compound  space group  case  functional  remark  result
bixbyite In2O3  -  Sn on the In site paired with an In vacancy (Sn_In–V_In), In sites: CN = 6 to O, d_avg = 2.18 Å, and CN = 6 to O, d_avg = 2.19 Å, M = 2 μB (q = +2), 1 μB (q = +1)  DD-r²SCAN + one-dimensional multiphonon theory with HSE06 coupling  other routes probably dominate; depends on where the coupling is taken; such values missed their lab check badly, and real capture can be far faster  direct multiphonon capture cross-section at 300 K (electron capture at charge +2) 2.1e-17 cm²
4H-SiC  -  Mg on the Si site paired with F in an interstitial position (Mg_Si–F_i), at a hexagonal (h) Si lattice site, total spin moment 1 μB in the -2 charge state and 0 μB in the -3 charge state  HISS + one-dimensional multiphonon theory with HSE06 coupling  one charge is never the lowest (negative U); the pair isn't bound at some charges; from an extrapolated curve; other routes probably dominate; such values missed their lab check badly, and real capture can be far faster  direct multiphonon capture cross-section at 300 K (hole capture at charge -3) 4.9e-21 cm²
rutile GeO2  -  Hg on the Ge site (Hg_Ge), total spin moment of 2 μB in the 0 charge state and 1 μB in the -1 charge state  HISS + one-dimensional multiphonon theory with HSE06 coupling  other routes probably dominate; such values missed their lab check badly, and real capture can be far faster  direct multiphonon capture cross-section at 300 K (hole capture at charge -1) 1.2e-24 cm²
bixbyite Y2O3  -  Cu on the Y site (Cu_Y), Y sublattice position coordinated by 6 O atoms, mean separation 2.28 Å, total spin magnetization 2 μB (charge state 0), 1 μB (charge state -1), metastable state of the 0 defect  HSE06 + one-dimensional multiphonon theory  the carrier changes its orbital on the way; the host also self-traps holes; from an extrapolated curve; near or past the s-wave limit, so it only shows fast capture; such values missed their lab check badly, and real capture can be far faster  direct multiphonon capture cross-section at 300 K (hole capture at charge -1) 3e-14 cm²; direct multiphonon capture cross-section at 150 K (hole capture at charge -1) 6.3e-14 cm²; direct multiphonon capture cross-section at 450 K (hole capture at charge -1) 1.9e-14 cm²; direct multiphonon capture coefficient at 300 K (hole capture at charge -1) 2.1e-07 cm³/s; activation energy of the capture cross-section near 300 K (hole capture at charge -1) -0.03 eV
wurtzite GaN  P63mc  In on Ga's site next to a vacancy of Ga, net spin 1 μB at charge -2 and 0 μB at charge -3  DD-r²SCAN + one-dimensional multiphonon theory with HSE06 coupling  such values missed their lab check badly, and real capture can be far faster  direct multiphonon capture cross-section at 300 K (electron capture at charge -2) 2.5e-20 cm²
HfO2  Pca21  Sc on Hf's site, net spin 2 μB at charge +1 and 1 μB at charge 0  r²SCAN + one-dimensional multiphonon theory with HSE06 coupling  the same atoms are lower as another defect; one charge would lose its carrier to a band; from an extrapolated curve; such values missed their lab check badly, and real capture can be far faster  direct multiphonon capture cross-section at 300 K (hole capture at charge 0) 4.7e-18 cm²
monoclinic ZrO2  P2_1/c, #14  As on the O site (As_O), 3-fold Zr-coordinated O site, mean distance 2.09 Å, total magnetic moment 1 μB for q = 0 and 0 μB for q = -1  DD-r²SCAN + one-dimensional multiphonon theory with HSE06 coupling  it has rearranged away from the named sites; one charge is never the lowest (negative U); such values missed their lab check badly, and real capture can be far faster  direct multiphonon capture cross-section at 300 K (electron capture at charge 0) 1.7e-19 cm²
monoclinic InGaZnO4  P2/m, #10  N on the O site paired with a Zn antisite on the Ga site (N_O–Zn_Ga), cation-ordered structure, O site coordinated by 2 Ga + 2 Zn (mean distance 2.03 Å), total magnetic moment 1 μB for q = -1 and 0 μB for q = -2  HSE06 + one-dimensional multiphonon theory  the pair isn't bound at some charges; other routes probably dominate; such values missed their lab check badly, and real capture can be far faster  direct multiphonon capture cross-section at 300 K (hole capture at charge -2) 4.8e-22 cm²; direct multiphonon capture cross-section at 150 K (hole capture at charge -2) 6.8e-23 cm²; direct multiphonon capture cross-section at 450 K (hole capture at charge -2) 4.7e-21 cm²; direct multiphonon capture coefficient at 300 K (hole capture at charge -2) 3.9e-15 cm³/s; activation energy of the capture cross-section near 300 K (hole capture at charge -2) 0.12 eV
β-Si3N4  -  Mg on the Si site paired with a Si antisite on the N site (Mg_Si–Si_N), 3-fold Si-coordinated N site, mean distance 1.74 Å, total magnetic moment 1 μB for q = -2 and 0 μB for q = -3  r²SCAN + one-dimensional multiphonon theory with HSE06 coupling  the pair isn't bound at some charges; the repulsion is overstated; depends on where the coupling is taken; such values missed their lab check badly, and real capture can be far faster  direct multiphonon capture cross-section at 300 K (electron capture at charge -2) 6.5e-19 cm²
rutile TiO2  P42/mnm  Ir on Ti's site, net spin 3 μB at charge +2 and 2 μB at charge +1  r²SCAN + one-dimensional multiphonon theory with HSE06 coupling  depends on the cell's size; the host also self-traps holes; other routes probably dominate; such values missed their lab check badly, and real capture can be far faster  direct multiphonon capture cross-section at 300 K (hole capture at charge +1) 2.5e-19 cm²
HfZrO4  Pc, #7  Sc on the Hf site paired with an O vacancy (Sc_Hf–V_O), on the O sublattice with 2 Hf and 1 Zr neighbours, average bond length 2.11 Å, total magnetization 1 μB for q = 0 and 0 μB for q = -1, in a metastable structure at q = -1  DD-r²SCAN + one-dimensional multiphonon theory with HSE06 coupling  depends on where the coupling is taken; such values missed their lab check badly, and real capture can be far faster  direct multiphonon capture cross-section at 300 K (electron capture at charge 0) 1.5e-15 cm²
Si  -  Ge substitutional paired with a N substitutional (Ge_Si–N_Si), total spin moment of 1 μB in the 0 charge state and 0 μB in the -1 charge state  HSE06 + one-dimensional multiphonon theory  such values missed their lab check badly, and real capture can be far faster  direct multiphonon capture cross-section at 300 K (electron capture at charge 0) 5.4e-14 cm²; direct multiphonon capture cross-section at 150 K (electron capture at charge 0) 9.5e-14 cm²; direct multiphonon capture cross-section at 450 K (electron capture at charge 0) 3.8e-14 cm²; direct multiphonon capture coefficient at 300 K (electron capture at charge 0) 1.1e-06 cm³/s; activation energy of the capture cross-section near 300 K (electron capture at charge 0) -0.02 eV
wurtzite ZnO  P63mc  Si on Zn's site next to a vacancy of O, net spin 1 μB at charge +3 and 0 μB at charge +2  HSE06 + one-dimensional multiphonon theory  one charge is never the lowest (negative U); the pair isn't bound at some charges; from an extrapolated curve; near or past the s-wave limit, so it only shows fast capture; such values missed their lab check badly, and real capture can be far faster  direct multiphonon capture cross-section at 300 K (electron capture at charge +3) 3.1e-12 cm²; direct multiphonon capture cross-section at 150 K (electron capture at charge +3) 3e-12 cm²; direct multiphonon capture cross-section at 450 K (electron capture at charge +3) 3.2e-12 cm²; direct multiphonon capture coefficient at 300 K (electron capture at charge +3) 7.3e-05 cm³/s; activation energy of the capture cross-section near 300 K (electron capture at charge +3) 0.00 eV
hexagonal La2O3  P-3m1, #164  Si on the La site (Si_La), total magnetization (μB): 1 for q = 0, 0 for q = -1, metastable minimum for q = 0  r²SCAN + one-dimensional multiphonon theory with HSE06 coupling  one charge is never the lowest (negative U); the host also self-traps holes; other routes probably dominate; such values missed their lab check badly, and real capture can be far faster  direct multiphonon capture cross-section at 300 K (hole capture at charge -1) 4.5e-21 cm²
AlN  -  Be on the Al site paired with a N vacancy (Be_Al–V_N), total spin moment of 0 μB in the +2 charge state and 1 μB in the +1 charge state  HISS + one-dimensional multiphonon theory with HSE06 coupling  such values missed their lab check badly, and real capture can be far faster  direct multiphonon capture cross-section at 300 K (hole capture at charge +1) 6.2e-21 cm²
alpha-Al2O3  R-3c, #167  Re on the Al site (Re_Al), total spin moment of 1 μB in the -1 charge state and 0 μB in the -2 charge state  HISS + one-dimensional multiphonon theory with HSE06 coupling  such values missed their lab check badly, and real capture can be far faster  direct multiphonon capture cross-section at 300 K (electron capture at charge -1) 1.1e-18 cm²
rutile SnO2  P42/mnm  Zn on Sn's site, net spin 3 μB at charge +1 and 2 μB at charge 0  DD-r²SCAN + one-dimensional multiphonon theory with HSE06 coupling  the same atoms are lower as another defect; the carrier changes its orbital on the way; from an extrapolated curve; such values missed their lab check badly, and real capture can be far faster  direct multiphonon capture cross-section at 300 K (hole capture at charge 0) 7.8e-16 cm²
monoclinic Ga2O3  -  As on the Ga site (As_Ga), 4-fold O-coordinated Ga site, mean distance 1.84 Å, total magnetic moment 0 μB for q = +2 and 1 μB for q = +1  r²SCAN + one-dimensional multiphonon theory with HSE06 coupling  one charge is never the lowest (negative U); the host also self-traps holes; the repulsion is overstated; such values missed their lab check badly, and real capture can be far faster  direct multiphonon capture cross-section at 300 K (hole capture at charge +1) 2.8e-22 cm²
InP  -  Re on the In site (Re_In), total spin moment of 1 μB in the +1 charge state and 0 μB in the 0 charge state  HSE06 + one-dimensional multiphonon theory  from an extrapolated curve; other routes probably dominate; such values missed their lab check badly, and real capture can be far faster  direct multiphonon capture cross-section at 300 K (hole capture at charge 0) 9e-24 cm²; direct multiphonon capture cross-section at 450 K (hole capture at charge 0) 1e-22 cm²; direct multiphonon capture coefficient at 300 K (hole capture at charge 0) 1.3e-16 cm³/s; activation energy of the capture cross-section near 300 K (hole capture at charge 0) 0.15 eV
zircon-type HfSiO4  -  Bi on the Hf site (Bi_Hf), total spin moment of 1 μB in the 0 charge state and 0 μB in the -1 charge state  r²SCAN + one-dimensional multiphonon theory with HSE06 coupling  other routes probably dominate; such values missed their lab check badly, and real capture can be far faster  direct multiphonon capture cross-section at 300 K (hole capture at charge -1) 1e-18 cm²
alpha-quartz SiO2  P3_221, #154  O vacancy paired with H in an interstitial position (V_O–H_i), total spin moment of 0 μB in the +1 charge state and 1 μB in the 0 charge state  DD-r²SCAN + one-dimensional multiphonon theory with HSE06 coupling  one charge is never the lowest (negative U); one vibration describes it poorly; from an extrapolated curve; near or past the s-wave limit, so it only shows fast capture; such values missed their lab check badly, and real capture can be far faster  direct multiphonon capture cross-section at 300 K (electron capture at charge +1) 4.2e-13 cm²
antiferrodistortive SrTiO3  -  Os on the Ti site (Os_Ti), total spin moment of 2 μB in the +2 charge state and 3 μB in the +1 charge state  HISS + one-dimensional multiphonon theory with HSE06 coupling  depends on the cell's size; may include a distortion of the host itself; other routes probably dominate; such values missed their lab check badly, and real capture can be far faster  direct multiphonon capture cross-section at 300 K (electron capture at charge +2) 1.8e-20 cm²
GaAs  -  Ta on the Ga site (Ta_Ga), total spin moment of 0 μB in the +2 charge state and 1 μB in the +1 charge state  HISS + one-dimensional multiphonon theory with HSE06 coupling  other routes probably dominate; such values missed their lab check badly, and real capture can be far faster  direct multiphonon capture cross-section at 300 K (hole capture at charge +1) 6.4e-19 cm²
CdTe  -  Tc on the Cd site (Tc_Cd), total spin moment of 4 μB in the +1 charge state and 5 μB in the 0 charge state  r²SCAN + one-dimensional multiphonon theory with HSE06 coupling  the spin is unsure; other routes probably dominate; such values missed their lab check badly, and real capture can be far faster  direct multiphonon capture cross-section at 300 K (electron capture at charge +1) 5.2e-24 cm²